Computed values

With PBEsol + non-self-consistent spin-orbit coupling on rescaled r²SCAN geometries, we obtain for a free-standing 0.46 nm thick (010) film of RhSi [Pnma] (3 atomic layers, 300 K, current along [001]) (remark: not checked against measurements; functionals differ widely on its moments; run without spin, though it may be magnetic) a ballistic conductance per unit width of 2.69 G₀/nm, an area-specific ballistic conductance G_bal/A of 0.451 ×10¹⁵ S/m², a ballistic conductance per unit area relative to bulk of 1.91 and a σ/σ_bulk (same constant τ) of 1.35.